First-principles data

gaseous Rh(NH3), name: amminerhodium
functional: B2GP-PLYP-D3(BJ)//ωB97X-D3(BJ)
remark: not checked against measurements
adiabatic electron affinity (the anion is in loosely held pieces): 0.31 eV
anion vertical detachment energy (the anion is in loosely held pieces): 1.15 eV

gaseous W(CO)2, name: dicarbonyltungsten
functional: r²SCAN-D4//ωB97X-D3(BJ)
adiabatic electron affinity: 1.65 eV

gaseous ZrF4(NCMe), name: (acetonitrile)tetrafluorozirconium
functional: r²SCAN-D4//ωB97X-D3(BJ)
remark: not checked against measurements; the ion may have a lower form
adiabatic electron affinity (the anion is rearranged): 0.85 eV

gaseous TiF3(NCMe), name: (acetonitrile)trifluorotitanium
functional: ωB97M-V//ωB97X-D3(BJ)
remark: not checked against measurements
adiabatic electron affinity (the anion is rearranged): 1.82 eV

gaseous ScCl(OSiMe3), name: chloro(trimethylsiloxo)scandium
functional: ωB97M-V//ωB97X-D3(BJ)
remark: not checked against measurements
adiabatic electron affinity: 1.18 eV

gaseous Co(CF3)(CO)2, name: dicarbonyl(trifluoromethyl)cobalt
functional: ωB97M-V//ωB97X-D3(BJ)
remark: not checked against measurements; a ground state's spin is unsure
adiabatic electron affinity: 1.80 eV

gaseous PtCpMe2, name: (cyclopentadienyl)dimethylplatinum
functional: ωB97M-V//ωB97X-D3(BJ)
remark: not checked against measurements
adiabatic electron affinity: 1.61 eV

gaseous MoO3, name: molybdenum trioxide
functional: PBE0-D3(BJ)//ωB97X-D3(BJ)
adiabatic electron affinity: 3.14 eV

gaseous MoCl4(NCMe)2, name: bis(acetonitrile)tetrachloromolybdenum
functional: PBE0-D3(BJ)//ωB97X-D3(BJ)
remark: not checked against measurements; the ion may have a lower form
adiabatic electron affinity: 2.47 eV

gaseous Cu(nacnac)(NCMe), name: (acetonitrile)(N,N'-dimethyl-2,4-pentanediiminato)copper
functional: B2GP-PLYP-D3(BJ)//ωB97X-D3(BJ)
remark: not checked against measurements; the ion may have a lower form; the ion is at best metastable; a dipole-bound anion wouldn't show in this basis
adiabatic electron affinity: -0.46 eV

gaseous Mo(CO)(PH3), name: carbonyl(phosphine)molybdenum
functional: r²SCAN-D4//ωB97X-D3(BJ)
remark: not checked against measurements; a ground state's spin is unsure; the neutral has a lower form; this method's vertical and adiabatic electronic energies are in an impossible order, so at least one is poor
adiabatic electron affinity (the anion is rearranged): 2.31 eV

gaseous Co(CF3)(CO)3, name: tricarbonyl(trifluoromethyl)cobalt
functional: B2GP-PLYP-D3(BJ)//ωB97X-D3(BJ)
remark: not checked against measurements; the double hybrid and the other functionals disagree; a ground state's spin is unsure; spin-contaminated
adiabatic electron affinity: 1.42 eV

gaseous Co(OAc)3, name: tris(acetato)cobalt
functional: ωB97M-V//ωB97X-D3(BJ)
remark: not checked against measurements
adiabatic electron affinity: 3.20 eV

gaseous TiCl4(NCMe), name: (acetonitrile)tetrachlorotitanium
functional: ωB97M-V//ωB97X-D3(BJ)
remark: not checked against measurements; unsure, as CCSD(T) disagrees; the ion may have a lower form
adiabatic electron affinity (the anion is in loosely held pieces): 3.17 eV

gaseous Hf(SH), name: (sulfanyl)hafnium
functional: r²SCAN-D4//ωB97X-D3(BJ)
remark: not checked against measurements; the neutral has a lower form; this method's vertical and adiabatic electronic energies are in an impossible order, so at least one is poor
adiabatic electron affinity (the anion is rearranged): 2.89 eV

gaseous FeH2, name: iron dihydride
functional: CCSD(T)//ωB97X-D3(BJ)
adiabatic electron affinity: 0.87 eV

gaseous MgCp(SiMe3), name: (cyclopentadienyl)(trimethylsilyl)magnesium
functional: PBE0-D3(BJ)//ωB97X-D3(BJ)
remark: not checked against measurements; the ion is at best metastable
adiabatic electron affinity: 0.08 eV
anion vertical detachment energy: 0.59 eV

gaseous MgCp(tBu), name: (tert-butyl)(cyclopentadienyl)magnesium
functional: r²SCAN-D4//ωB97X-D3(BJ)
remark: not checked against measurements; the ion is at best metastable
adiabatic electron affinity: 0.17 eV
anion vertical detachment energy: 0.63 eV

gaseous Cr(CO)5(NCMe), name: (acetonitrile)pentacarbonylchromium
functional: ωB97M-V//ωB97X-D3(BJ)
remark: not checked against measurements; the ion may have a lower form
adiabatic electron affinity (the anion is in loosely held pieces): 1.04 eV

gaseous TaF5(NCMe), name: (acetonitrile)pentafluorotantalum
functional: B2GP-PLYP-D3(BJ)//ωB97X-D3(BJ)
remark: not checked against measurements; the ion may have a lower form
adiabatic electron affinity: 1.08 eV

gaseous CuBr, name: copper monobromide
functional: r²SCAN-D4//ωB97X-D3(BJ)
adiabatic electron affinity: 1.58 eV

gaseous Co(MeCp)(C4H6), name: (butadiene)(methylcyclopentadienyl)cobalt
functional: B2GP-PLYP-D3(BJ)//ωB97X-D3(BJ)
remark: not checked against measurements; the double hybrid and the other functionals disagree; a ground state's spin is unsure; spin-contaminated
adiabatic electron affinity (the anion is rearranged): -0.88 eV

gaseous S(NEt2)2, name: bis(diethylamido)sulfur
functional: B2GP-PLYP-D3(BJ)//ωB97X-D3(BJ)
remark: not checked against measurements; the ion is at best metastable
adiabatic electron affinity (the anion is in loosely held pieces): -0.39 eV
anion vertical detachment energy (the anion is in loosely held pieces): 1.90 eV